RPBE//rev-vdW-DF2 run on reaction (MeCp)* + O* → cyclo[C(CH2)CHCHCHCH]* + OH* on Ru(0001) finished: activation energy relative to the separately adsorbed reactants = 1.36 eV